HSE06 predicts that a Fe interstitial (Fe<sub>i</sub>) in alpha-Al<sub>2</sub>O<sub>3</sub> (R-3c, #167) (charge -1, spin 1/2, about C1 symmetry, nucleus: Al with 4 O at 1.79 to 2.04 Å and 1 Fe at 2.16 Å, 2.16 Å from the atom with the most spin) (remark: this charge is never the stable one; the isotropic part lacks core polarization) has an isotropic ²⁷Al HFCC of -314 MHz and a b(²⁷Al) = (A<sub>∥</sub> − A<sub>iso</sub>)/2 of -8.60 MHz.